Computed values

| compound | symmetry | case | functional | result |
|---|---|---|---|---|
| TiPt3S3Se5 | Cm | neutral S-on-Se antisite (site 2 of 5), 24-atom cell | rVV10 | near-Fermi-level density of states (DOS, window half-width ≈ 0.4 eV) 0.220 states/eV per atom |
| cubic perovskite BaFeO₃ | - | Sb substituting for Fe, 1 in every 7 substituted | v2-sregTM | near-Fermi-level density of states (DOS, window half-width ≈ 0.4 eV) 0.209 states/eV per atom; spin polarisation of the electronic states near the Fermi level -27.14 %; M_tot per cell 22.87 Bohr magnetons; maximum spin magnetic moment on a single atom 3.178 Bohr magnetons |
| HgMg₂S₂Se | Cm | - | HSE06 hybrid DFT | harmonic mean of the directional hole effective masses 0.381 m0 |
| Hf₃SnSe₆Te₂ | Cm | nanosheet, 1-layer slab | HSE06+D3(BJ) | theoretical electronic band gap 0.00 eV |